Simulation summary

* molybdenum impurity at the CSL Σ5 (310)[001] symmetric tilt boundary in fcc copper, areal solute density 1/0.81 nm⁻²: RPBE (remark: the same calculation in r2SCAN missed its lab check) impurity segregation energy from substitutional solution in bulk copper, energetically most favourable site (negative if bound) -0.54 eV